Compound	Symmetry	Case	Method	Result
KInBr2	#164	-	hybrid DFT (HSE06)	calculated widest gap near the Fermi level 3.513 eV; calculated gap between filled and empty levels 3.513 eV
alpha-AgF2	Pbca	sheet, 2 layers	r²SCAN+D3(BJ)	mean distance to the nearest neighbour 2.062 Å; height between the outermost atoms 4.277 Å; mean spacing of the layers 2.882 Å
AlP	#166	(0001) slab, t_film = 6.6 Å	DFT (PBE)	electron affinity 3.44 eV
Hf2ZrTiO8	Pm	-	PBE0	calculated widest gap near the Fermi level 5.484 eV; calculated gap between filled and empty levels 5.484 eV